Computed values

GaN, arsenic–fluorine defect pair (As_N–F_i), charge 0, spin 1/2, about Cs symmetry, nucleus: Ga with 4 N at 1.93 to 1.95 Å, 4.5 Å from the atom with the most spin, mean of 2 alike
functional: r2SCAN on HSE06 geometries
remark: this charge is never the stable one
quadrupole coupling eQVzz/h of ⁶⁹Ga: 6.34 MHz
net spin on the atom (in its Voronoi cell): 0.003 electrons